{"formula": "Cu1 In3 Sb2 Te2", "sg": "Cm", "xc": "r²SCAN+rVV10", "shear modulus of elasticity [GPa]": 21, "E [GPa]": 55}